Calculated properties

Calculations on the reaction O-H* + Ru(EtCp)2 → O-Ru(EtCp)* + EtCpH (Ru(EtCp)2 = bis(ethylcyclopentadienyl)ruthenium) at a full inhibitor layer of bis(dimethylamino)dimethylsilane (bound by SiMe2(NMe2)2 + H* → SiC4H12N* + C2H7N; 0.7 per nm²) on methylated a-SiO2 (SiOCH model) with 2.8 Si-CH3 and 1.4 OH per nm² (1.45 nm² supercell) with r2SCAN+rVV10 (remark: an unconfirmed saddle; one patch of a glass that a learned potential made; the slab may have a lower form) yield a length of the reacting H–C bond in the transition-state structure of 1.35 angstrom, a length of the reacting Ru–O bond in the transition-state structure of 2.15 angstrom, a length of the reacting O–H bond in the transition-state structure of 1.25 angstrom, a shortest reacting Ru–C distance at the TS (of 5) of 2.16 angstrom and a transition-state Ru···C separation, maximum of 5 reacting pairs of 3.07 angstrom.
With r2SCAN+rVV10, we obtain for the reaction N-H* + RuCpEt(CO)2 → N-RuEt(CO)2* + CpH (RuCpEt(CO)2 = dicarbonyl(cyclopentadienyl)(ethyl)ruthenium) at a full inhibitor layer of acetic acid (bound by AcOH + NH2* → C2H3O2* + NH3; 4.3 per nm²), less one molecule per cell, on a-Si3N4 with an areal density of 4.3 per nm² for NH2 and 4.3 per nm² for NH (1.16 nm² supercell) (remark: one patch of a glass that a learned potential made; the slab has a lower form) a length of the reacting H–C bond in the transition-state structure of 1.31 angstrom, a length of the reacting Ru–N bond in the transition-state structure of 2.23 angstrom, a length of the reacting N–H bond in the transition-state structure of 1.45 angstrom, a shortest reacting Ru–C distance at the TS (of 5) of 2.46 angstrom and a transition-state Ru···C separation, maximum of 5 reacting pairs of 3.89 angstrom.
With r2SCAN+rVV10, we obtain for the reaction O-H* + Hf(MeCp)2Me2 → O-Hf(MeCp)2Me* + CH4 (Hf(MeCp)2Me2 = dimethylbis(methylcyclopentadienyl)hafnium) at a full inhibitor layer of butanethiol (bound by BuSH + OH* → C4H9S* + H2O; 3.3 per nm²) on amorphous HfO2 with 6.7 OH per nm² (1.19 nm² cell) (remark: a surface atom is drawn up, over an unknown barrier; an unconfirmed saddle; one patch of a glass that a learned potential made) a length of the reacting H–C bond in the transition-state structure of 1.47 angstrom, a length of the reacting Hf–O bond in the transition-state structure of 2.34 angstrom, a length of the reacting O–H bond in the transition-state structure of 1.12 angstrom and a length of the reacting Hf–C bond in the transition-state structure of 2.47 angstrom.